Relaxed structures from a DFT study of Fe on Ga's site at the perfect basal screw dislocation in GaN (P63mc)

They can include metastable forms and reference structures, such as a clean host or a free molecule. Learned potentials proposed many of the starting structures, and made any amorphous part.

The defect in the dipole's cell (FeGa287N288, charge -1, net moment 4 μB), relaxed in r2SCAN:
576
Lattice="16.6421 -15.5336 1.5917 16.5744 15.5336 -1.592 0 0 12.7345" pbc="T T T"
N 23.265 7.444 -0.679
Ga 10.363 8.085 -0.63
N 12.204 7.448 -0.476
Ga 21.43 8.09 -0.512
N 21.434 10.045 -0.492
Ga 12.21 10.664 -0.49
N 21.425 4.877 -0.405
Ga 12.218 5.5 -0.419
N 17.735 7.459 -0.406
Ga 15.895 8.092 -0.399
N 15.897 10.041 -0.401
Ga 17.735 10.681 -0.395
N 15.902 4.864 -0.314
Ga 17.738 5.508 -0.323
N 17.734 12.631 -0.32
Ga 15.892 13.268 -0.295
N 12.203 2.26 -0.185
Ga 21.404 2.922 -0.248
N 17.722 2.275 -0.137
Ga 15.892 2.914 -0.147
N 15.926 -0.318 0.135
Ga 17.758 0.328 0.108
N 21.416 -0.324 0.173
Ga 12.241 0.315 0.181
N 3.861 2.275 0.211
Ga 29.732 2.904 0.217
N 17.768 -2.902 0.318
Ga 15.93 -2.268 0.297
Ga 23.237 0.326 0.261
N 12.245 -2.921 0.391
Ga 21.459 -2.27 0.4
N 10.43 -0.326 0.379
N 25.989 2.238 0.374
Ga 10.413 -2.272 0.535
Ga 23.307 -4.85 0.64
N 23.287 -2.909 0.598
Ga 7.609 2.902 0.562
N 7.612 4.85 0.609
N 10.403 -5.503 0.66
Ga 26.052 5.467 0.654
N 27.01 -5.502 0.932
Ga 6.699 -4.851 0.944
N 9.429 7.44 0.947
Ga 24.203 8.08 0.891
N 6.689 -2.894 0.968
Ga 27.022 -2.28 1.037
Ga 24.211 2.887 1.046
N 24.213 4.849 0.991
Ga 9.443 5.49 0.962
N 27.051 -0.378 1.148
N 20.497 7.462 1.094
Ga 13.132 8.086 1.124
N 13.137 10.03 1.11
Ga 20.502 10.679 1.116
N 28.861 -2.933 1.203
Ga 4.853 -2.272 1.178
N 9.392 2.245 1.243
N 13.145 4.858 1.197
Ga 20.5 5.511 1.189
N 14.973 7.452 1.193
Ga 18.659 8.095 1.179
N 18.661 10.046 1.188
Ga 14.971 10.677 1.192
Ga 6.644 0.349 1.321
N 18.661 4.872 1.274
Ga 14.98 5.502 1.264
N 14.975 12.625 1.281
Ga 18.656 13.268 1.28
N 4.838 -0.32 1.394
Ga 28.815 0.308 1.423
N 20.47 2.276 1.386
Ga 13.135 2.911 1.397
Ga 18.65 2.92 1.432
N 32.539 -0.317 1.462
Ga 1.146 0.329 1.486
N 14.967 2.27 1.46
N 15 -13.261 1.734
N 18.685 -0.313 1.725
Ga 15.001 0.321 1.709
Ga 20.518 0.336 1.736
Ga 18.678 -12.612 1.757
N 13.175 -0.325 1.788
N 28.81 2.257 1.796
Ga 4.794 2.926 1.842
N 18.699 -10.661 1.915
Ga 15.011 -10.034 1.929
N 15.008 -2.91 1.905
Ga 18.695 -2.263 1.901
N 24.224 -0.313 1.897
N 13.179 -10.677 2
Ga 20.535 -10.02 1.999
N 15.008 -8.082 1.997
Ga 18.696 -7.437 2.008
N 18.699 -5.487 1.996
Ga 15.009 -4.861 1.994
N 20.53 -2.899 2
Ga 13.171 -2.275 1.955
Ga 9.445 0.317 1.961
N 6.59 2.241 2.026
Ga 26.953 2.825 2.022
N 20.535 -8.073 2.093
Ga 13.165 -7.454 2.07
N 13.172 -5.502 2.079
Ga 20.541 -4.849 2.065
N 9.463 -8.101 2.246
N 9.462 -2.909 2.168
Ga 24.246 -2.224 2.19
N 26.991 4.823 2.201
Ga 6.663 5.491 2.19
Ga 24.236 -7.446 2.296
N 24.241 -5.496 2.256
Ga 9.471 -4.861 2.264
N 7.633 -5.495 2.512
Ga 26.077 -4.843 2.51
Ga 7.64 -2.259 2.549
N 23.265 7.447 2.503
N 26.065 -2.901 2.597
N 10.387 4.848 2.595
Ga 23.27 5.489 2.593
Ga 10.363 8.087 2.552
N 12.204 7.448 2.708
Ga 21.43 8.091 2.671
N 21.433 10.046 2.692
Ga 12.204 10.677 2.692
N 3.92 -2.901 2.769
Ga 29.773 -2.269 2.822
N 7.688 -0.314 2.76
Fe 26.074 0.33 2.813
N 23.21 2.261 2.763
Ga 10.377 2.906 2.832
N 21.424 4.879 2.779
Ga 12.218 5.5 2.765
N 17.735 7.459 2.777
Ga 15.895 8.093 2.785
N 15.898 10.042 2.782
Ga 17.735 10.682 2.788
Ga 21.412 2.924 2.938
N 15.902 4.865 2.869
Ga 17.739 5.508 2.86
N 17.734 12.632 2.864
Ga 15.892 13.269 2.888
N 29.785 -0.323 2.995
Ga 3.901 0.339 3.035
N 12.203 2.26 2.999
N 17.723 2.276 3.046
Ga 15.893 2.915 3.037
N 2.079 -0.315 3.051
Ga 31.601 0.323 3.07
N 17.758 -13.258 3.327
Ga 15.922 -12.619 3.34
N 15.928 -0.317 3.318
Ga 17.76 0.329 3.292
N 21.461 -0.307 3.374
Ga 12.24 0.315 3.364
Ga 23.301 0.354 3.406
N 3.861 2.275 3.394
Ga 29.736 2.91 3.394
N 15.939 -10.668 3.506
Ga 17.773 -10.025 3.512
N 17.769 -2.901 3.501
Ga 15.931 -2.268 3.48
N 21.464 -10.658 3.592
Ga 12.238 -10.051 3.616
N 17.773 -8.074 3.593
Ga 15.931 -7.443 3.587
N 15.935 -5.492 3.587
Ga 17.774 -4.851 3.579
N 12.245 -2.92 3.574
Ga 21.473 -2.256 3.586
N 10.43 -0.326 3.562
N 12.237 -8.091 3.668
Ga 21.468 -7.437 3.697
N 21.472 -5.487 3.672
Ga 12.243 -4.869 3.676
Ga 10.412 -2.272 3.718
N 25.981 2.317 3.658
Ga 7.609 2.903 3.745
Ga 10.396 -7.46 3.822
N 10.403 -5.502 3.842
Ga 23.313 -4.835 3.822
N 23.305 -2.884 3.787
N 7.612 4.851 3.792
Ga 26.049 5.472 3.828
N 23.303 -8.091 3.867
N 27.01 -5.5 4.114
Ga 6.7 -4.852 4.126
Ga 9.442 5.492 4.145
N 9.429 7.442 4.13
Ga 24.202 8.08 4.075
N 6.689 -2.894 4.151
Ga 27.017 -2.225 4.232
Ga 24.221 2.918 4.246
N 24.205 4.878 4.182
N 20.498 7.464 4.278
Ga 13.131 8.09 4.305
N 13.135 10.036 4.29
Ga 20.502 10.68 4.3
N 28.85 -2.917 4.386
Ga 4.853 -2.272 4.361
N 9.392 2.245 4.426
N 13.145 4.858 4.381
Ga 14.98 5.504 4.447
Ga 20.501 5.512 4.373
N 14.972 7.453 4.376
Ga 18.659 8.096 4.362
N 18.661 10.047 4.371
Ga 14.971 10.679 4.375
N 27.092 -0.309 4.455
Ga 6.644 0.349 4.504
N 18.661 4.874 4.458
N 14.974 12.626 4.464
Ga 18.656 13.269 4.464
N 4.838 -0.32 4.577
N 32.539 -0.315 4.645
Ga 28.863 0.329 4.62
N 14.967 2.27 4.643
N 20.471 2.281 4.57
Ga 13.134 2.912 4.581
Ga 18.649 2.922 4.615
Ga 1.147 0.33 4.668
N 15.002 -13.261 4.918
Ga 18.679 -12.611 4.94
N 18.691 -0.312 4.906
Ga 15.001 0.321 4.892
Ga 20.524 0.343 4.915
N 13.175 -0.325 4.971
N 28.821 2.28 4.988
Ga 4.794 2.926 5.025
N 18.699 -10.66 5.098
Ga 15.012 -10.032 5.111
N 15.008 -2.909 5.088
Ga 13.171 -2.274 5.138
Ga 18.698 -2.262 5.083
Ga 9.445 0.317 5.144
N 13.181 -10.671 5.184
Ga 20.535 -10.019 5.181
N 15.01 -8.079 5.179
Ga 13.167 -7.451 5.249
Ga 18.697 -7.436 5.191
N 18.7 -5.486 5.179
Ga 15.009 -4.86 5.177
Ga 20.543 -4.848 5.246
N 20.534 -2.897 5.179
N 24.301 -0.302 5.184
N 6.59 2.241 5.209
Ga 26.987 2.937 5.177
N 20.536 -8.071 5.274
N 13.172 -5.499 5.261
N 9.463 -8.095 5.428
N 24.242 -5.49 5.439
Ga 9.471 -4.861 5.447
N 9.462 -2.908 5.352
Ga 24.254 -2.242 5.391
N 27 4.882 5.398
Ga 6.663 5.491 5.373
Ga 24.236 -7.442 5.478
N 7.633 -5.494 5.697
Ga 26.081 -4.844 5.689
Ga 7.639 -2.259 5.732
N 23.264 7.454 5.692
Ga 10.363 8.088 5.735
N 26.071 -2.901 5.781
N 10.387 4.849 5.777
Ga 23.268 5.498 5.78
N 7.687 -0.314 5.943
Ga 12.218 5.501 5.948
N 12.204 7.45 5.89
Ga 21.428 8.094 5.856
N 21.433 10.048 5.876
Ga 12.207 10.675 5.875
N 3.92 -2.9 5.952
Ga 29.774 -2.263 6.003
Ga 26.071 0.336 5.985
N 23.196 2.255 5.954
Ga 10.377 2.906 6.015
N 21.424 4.883 5.966
Ga 17.739 5.509 6.043
N 17.735 7.46 5.961
Ga 15.895 8.093 5.968
N 15.897 10.043 5.965
Ga 17.735 10.682 5.972
N 17.734 12.632 6.048
Ga 21.405 2.929 6.125
N 15.902 4.865 6.053
Ga 15.892 13.269 6.072
N 2.078 -0.314 6.235
N 29.805 -0.318 6.195
Ga 3.901 0.339 6.218
N 12.202 2.26 6.182
N 17.722 2.276 6.228
Ga 15.892 2.915 6.22
Ga 31.616 0.326 6.262
N 17.759 -13.257 6.51
Ga 15.924 -12.617 6.522
N 15.929 -0.317 6.5
Ga 12.24 0.315 6.547
Ga 17.76 0.329 6.472
N 21.447 -0.315 6.559
Ga 23.26 0.356 6.625
N 3.861 2.275 6.577
Ga 29.748 2.917 6.581
N 15.94 -10.666 6.689
Ga 17.774 -10.024 6.695
N 17.77 -2.901 6.682
Ga 15.932 -2.267 6.662
N 10.429 -0.326 6.745
N 21.464 -10.657 6.775
Ga 12.255 -10.029 6.801
N 17.773 -8.074 6.776
Ga 15.932 -7.442 6.77
N 15.935 -5.491 6.77
Ga 17.775 -4.851 6.761
N 12.245 -2.92 6.757
Ga 21.466 -2.264 6.771
N 26.002 2.259 6.765
N 12.243 -8.077 6.852
Ga 21.467 -7.439 6.88
N 21.47 -5.488 6.855
Ga 12.243 -4.869 6.859
Ga 10.412 -2.272 6.901
Ga 7.609 2.902 6.928
N 23.302 -8.09 7.048
Ga 10.397 -7.456 7.004
N 10.404 -5.5 7.026
Ga 23.311 -4.841 7.008
N 23.3 -2.89 6.975
N 7.612 4.851 6.975
Ga 26.049 5.498 7.018
N 27.011 -5.498 7.297
Ga 6.699 -4.85 7.309
N 6.689 -2.893 7.335
Ga 9.442 5.49 7.328
N 9.429 7.441 7.312
Ga 24.199 8.089 7.261
Ga 27.018 -2.255 7.415
Ga 24.22 2.906 7.418
N 24.217 4.863 7.362
Ga 4.853 -2.271 7.545
N 20.497 7.465 7.463
Ga 13.131 8.089 7.489
Ga 18.658 8.097 7.546
N 13.135 10.036 7.473
Ga 20.502 10.68 7.484
N 28.852 -2.914 7.569
N 27.039 -0.316 7.592
N 9.392 2.245 7.609
N 13.145 4.858 7.563
N 18.66 4.874 7.642
Ga 14.979 5.504 7.631
Ga 20.498 5.514 7.558
N 14.972 7.453 7.559
N 18.661 10.047 7.555
Ga 14.971 10.678 7.559
N 14.973 12.626 7.647
Ga 18.656 13.269 7.648
Ga 6.644 0.349 7.687
N 4.838 -0.319 7.761
N 32.544 -0.316 7.835
Ga 28.847 0.321 7.791
N 14.966 2.27 7.826
N 20.465 2.278 7.754
Ga 13.134 2.911 7.764
Ga 18.645 2.922 7.8
Ga 1.15 0.33 7.856
N 15.011 -13.258 8.104
Ga 18.679 -12.611 8.124
N 18.684 -0.314 8.09
Ga 14.999 0.321 8.074
Ga 20.513 0.34 8.102
N 13.174 -0.324 8.153
N 28.816 2.268 8.163
Ga 4.794 2.925 8.209
N 18.699 -10.661 8.282
Ga 15.017 -10.03 8.296
N 15.008 -2.909 8.27
Ga 13.17 -2.274 8.321
Ga 18.694 -2.264 8.266
Ga 9.445 0.317 8.328
Ga 26.985 2.91 8.344
N 13.186 -10.667 8.37
Ga 20.535 -10.02 8.365
N 15.011 -8.078 8.364
Ga 13.169 -7.447 8.436
Ga 18.696 -7.437 8.374
N 13.172 -5.497 8.447
N 18.698 -5.488 8.362
Ga 15.01 -4.859 8.361
Ga 20.54 -4.852 8.43
N 20.529 -2.901 8.363
N 24.289 -0.308 8.37
N 6.59 2.241 8.393
N 20.535 -8.073 8.457
N 9.463 -2.907 8.536
N 9.461 -8.081 8.615
N 24.241 -5.495 8.623
Ga 9.472 -4.859 8.631
Ga 24.247 -2.25 8.58
N 26.996 4.858 8.569
Ga 6.663 5.488 8.556
Ga 24.235 -7.447 8.662
N 7.632 -5.488 8.881
Ga 26.079 -4.852 8.875
Ga 7.64 -2.258 8.916
N 23.265 7.448 8.873
Ga 10.364 8.083 8.918
N 26.068 -2.906 8.963
N 10.387 4.848 8.961
Ga 23.27 5.49 8.962
Ga 21.429 8.092 9.04
N 3.921 -2.9 9.136
N 7.688 -0.313 9.127
N 23.198 2.246 9.129
N 21.426 4.879 9.147
Ga 12.218 5.499 9.131
N 12.205 7.447 9.073
N 17.734 7.459 9.145
N 15.898 10.042 9.149
N 21.433 10.047 9.059
Ga 12.206 10.671 9.061
Ga 29.773 -2.267 9.19
Ga 26.048 0.322 9.182
Ga 10.377 2.906 9.199
N 15.901 4.865 9.236
Ga 17.737 5.509 9.227
Ga 15.894 8.093 9.152
Ga 17.735 10.682 9.156
N 17.734 12.632 9.231
Ga 21.404 2.925 9.306
Ga 15.892 13.268 9.256
N 2.081 -0.315 9.42
N 29.785 -0.321 9.368
Ga 3.902 0.339 9.403
Ga 31.605 0.323 9.443
N 12.203 2.26 9.366
N 17.719 2.276 9.412
Ga 15.89 2.915 9.403
N 17.761 -13.257 9.695
Ga 15.928 -12.617 9.71
N 15.924 -0.318 9.683
N 21.44 -0.319 9.74
Ga 12.241 0.315 9.731
Ga 17.753 0.328 9.655
Ga 15.929 -2.268 9.846
Ga 23.254 0.346 9.821
N 3.862 2.275 9.762
Ga 29.74 2.909 9.765
N 15.941 -10.667 9.875
Ga 17.775 -10.025 9.88
Ga 17.773 -4.853 9.945
N 12.246 -2.919 9.941
N 17.766 -2.903 9.866
N 10.43 -0.326 9.929
N 25.998 2.251 9.928
N 21.463 -10.658 9.958
Ga 12.252 -10.034 9.984
N 12.24 -8.081 10.035
N 17.773 -8.075 9.96
Ga 15.932 -7.442 9.955
N 15.934 -5.492 9.955
N 21.467 -5.493 10.038
Ga 12.244 -4.867 10.044
Ga 21.46 -2.269 9.955
Ga 21.465 -7.442 10.064
Ga 10.413 -2.271 10.086
Ga 7.609 2.902 10.112
N 23.301 -8.094 10.231
Ga 10.398 -7.451 10.191
N 10.404 -5.497 10.211
Ga 23.308 -4.849 10.193
N 23.292 -2.899 10.156
N 7.612 4.85 10.159
Ga 26.049 5.485 10.199
Ga 24.2 8.083 10.444
N 27.011 -5.504 10.479
Ga 6.699 -4.848 10.495
N 6.689 -2.892 10.519
N 24.217 4.854 10.543
Ga 9.443 5.489 10.512
N 9.43 7.439 10.497
Ga 27.014 -2.266 10.602
Ga 24.213 2.898 10.602
N 20.497 7.463 10.645
Ga 4.853 -2.271 10.729
N 13.145 4.858 10.748
Ga 20.499 5.512 10.741
N 14.973 7.452 10.743
Ga 13.132 8.086 10.673
Ga 18.658 8.095 10.73
N 13.137 10.03 10.656
N 18.661 10.046 10.739
Ga 14.971 10.677 10.743
Ga 20.502 10.679 10.668
N 28.851 -2.92 10.754
N 27.029 -0.327 10.754
N 9.392 2.245 10.793
N 18.66 4.874 10.824
Ga 14.98 5.503 10.815
N 14.975 12.624 10.83
Ga 18.656 13.268 10.831
N 4.839 -0.319 10.945
Ga 6.645 0.349 10.872
N 20.463 2.276 10.934
Ga 13.134 2.911 10.948
N 32.54 -0.317 11.014
Ga 1.147 0.329 11.037
Ga 28.836 0.311 10.979
N 14.966 2.27 11.011
Ga 18.644 2.922 10.982
N 15.004 -13.261 11.286
Ga 18.68 -12.612 11.309
N 13.175 -0.324 11.338
N 18.674 -0.316 11.27
Ga 15 0.321 11.26
Ga 20.501 0.337 11.283
N 28.808 2.26 11.345
Ga 18.691 -2.265 11.45
Ga 4.794 2.926 11.393
N 18.699 -10.661 11.467
Ga 15.014 -10.032 11.48
Ga 20.535 -10.021 11.55
N 15.01 -8.08 11.548
N 18.696 -5.489 11.546
Ga 15.01 -4.86 11.545
N 15.008 -2.91 11.455
N 20.523 -2.907 11.545
Ga 13.17 -2.274 11.506
N 24.278 -0.317 11.534
Ga 9.445 0.317 11.512
Ga 26.977 2.898 11.531
N 13.182 -10.674 11.552
N 20.534 -8.074 11.642
Ga 13.167 -7.45 11.62
Ga 18.695 -7.438 11.559
N 13.172 -5.5 11.631
Ga 20.538 -4.855 11.614
N 6.59 2.241 11.577
N 9.462 -2.908 11.72
N 26.994 4.848 11.749
Ga 6.663 5.489 11.742
N 9.463 -8.091 11.796
Ga 24.234 -7.452 11.845
N 24.238 -5.504 11.806
Ga 9.471 -4.86 11.816
Ga 24.241 -2.258 11.759
N 7.633 -5.492 12.064
Ga 26.075 -4.862 12.057
N 26.06 -2.923 12.139
Ga 7.64 -2.258 12.101
N 10.387 4.848 12.145
Ga 23.272 5.485 12.146
N 3.92 -2.901 12.32
N 7.688 -0.313 12.311
N 23.193 2.239 12.305
Ga 29.774 -2.269 12.377
Ga 26.04 0.3 12.379
Ga 10.377 2.906 12.383
N 29.791 -0.324 12.546
N 2.079 -0.315 12.603
Ga 3.901 0.339 12.586
Ga 31.604 0.323 12.624
N 17.758 -13.258 12.878
Ga 15.923 -12.619 12.893
N 15.939 -10.668 13.058
N 21.463 -10.658 13.143
Ga 17.773 -10.025 13.064
N 17.772 -8.075 13.145
Ga 15.931 -7.444 13.139
N 15.934 -5.493 13.139
Ga 17.774 -4.853 13.13
Ga 12.249 -10.041 13.168
N 12.239 -8.087 13.218
Ga 21.465 -7.442 13.249
N 21.465 -5.494 13.223
Ga 12.243 -4.87 13.228
N 23.301 -8.094 13.418
Ga 10.396 -7.459 13.376
